DFT results

HSE06-D3//r2SCAN+rVV10 gives Sn(NMe2)4 adsorbed on fluorinated bixbyite Y2O3(111), with 3.1 bridging F per nm² (coverage 0.52 per nm², intact) (remark: not checked against measurements) an adsorption energy, negative when adsorption is favourable of -2.54 eV.

LAK on r2SCAN geometries predicts that an O atom (bonded to 4 In at 2.13 to 2.41 Å) (the lower in coupling of 2 such) in indium zinc oxide (amorphous, 2 In per 1 Zn) (defect-free, quenched sample 7) (remark: such values missed their lab check; a learned potential made the glass) has a ¹⁷O quadrupolar coupling constant C_Q of 1.07 MHz.

HSE06 ΔSCF on r2SCAN+rVV10 geometries gives a Cl atom (bonded to Si, and to Al of the surface; one of 2 alike) of intact adsorbed SiH2Cl2 on F/AlN(0001) at θ = 0.75 F per surface Al (coverage 1.00 per nm²) (remark: not checked against measurements; the slab has an unscreened polarization field; at best metastable, as a reacted form is lower; a bond of the surface opens) a Cl 2p3/2 XPS chemical shift referenced to the Cl atom bonded to Si in the free SiH2Cl2 molecule of 0.42 eV.

rev-vdW-DF2 gives additional I adatom on Al/Sc-terminated Al3Sc(111) already covered with 6.0 I per nm² (1.16 nm² cell) a Bader charge on the adsorbate (net) of -0.64 e, a change in surface work function after adsorption of -0.20 eV and a highest-frequency harmonic mode of the adsorbate of 102 cm-1.

r2SCAN+rVV10 on rescaled rev-vdW-DF2 geometries gives one Ga atom filling a single Ni vacancy 1.4 Å beneath the Al-terminated (100) facet of NiAl (remark: the same calculation in rev-vdW-DF2 missed its lab check on pure metals; run without spin, though it may be magnetic; metastable, as the impurity lies over 1 eV lower away from the site; reference state: run without spin, though it may be magnetic) a segregation energy relative to the equivalent site 4.3 Å below the surface (negative if this site is favored) of -0.06 eV.

harmonic transition-state theory on rev-vdW-DF2 predicts that the reaction Ru(CH2CHCHCH2)(PhEt)* + O* → Ru(CH2CHCHCH2)* + cyclo[C(CH2CH3)(O)CHCHCHCHCH]* on Ru(0001) precovered with 5.0 O per nm² (1.59 nm² cell, PhEt: ethylbenzene) (remark: this method missed its lab check on clean surfaces' barriers; a pose with a barely broken bond is lower; an adsorbed state may be short-lived; the barrier may be far too high, as the path may not begin at the reactant's lowest pose; the barrier may be too low, as DFT didn't follow the whole path; DFT didn't follow the whole path; may be too fast, as any rise to the separated fragments isn't counted) has a log10 of the forward rate constant in site⁻¹ s⁻¹ at 200 °C and unit coverages of -1.8, a log10 of the forward rate constant in site⁻¹ s⁻¹ at 300 °C and unit coverages of 0.8 and a log10 of the forward rate constant in site⁻¹ s⁻¹ at 400 °C and unit coverages of 2.6.

ωB97M-V//ωB97X-D3(BJ) predicts that the gas-phase dissociation Pt(CO)3(NMe3)⁺ → Pt(CO)3 + NMe3⁺ (remark: not checked against measurements) has an energy change on dissociation at 0 K of 0.92 eV.

HSE06 ΔSCF gives a Si atom (bonded to 1 O at 1.70 Å and 2 Si at 2.42 to 2.43 Å; 0.0 Å from the defect's centre; 0.1 Å into the Si from the Si/SiO2 interface at the channel's lower face) at a Si dangling bond (backed by two Si and one O) (charge -1; 0.1 Å into the Si from the Si/SiO2 interface at the channel's lower face) in a stack of ZrO2/SiO2/Si(001) (remark: atoms' shifts narrowly missed their lab check; one small model of the interface; the frozen core made Si's shifts 12% too large in test molecules) a Si 2p CLS vs. the average BE inside defect-free Si of -0.56 eV.